Simulation summary

1. Cs4RbAu2H in C2/m: r²SCAN average volume of cesium atoms by Bader partitioning 52.7 Å3, average volume of rubidium atoms by Bader partitioning 48.2 Å3, average volume of gold atoms by Bader partitioning 57.1 Å3, average volume of hydrogen atoms by Bader partitioning 22.0 Å3
2. Sb2SeS2 in R-3m: r2SCAN+rVV10 hydrostatic pressure coefficient of the energy gap -139 meV/GPa, calculated change in band gap per unit volumetric strain 4.39 eV, calculated dE_g^dir/d ln V 4.39 eV, bulk modulus −V(∂P/∂V) 31.6 GPa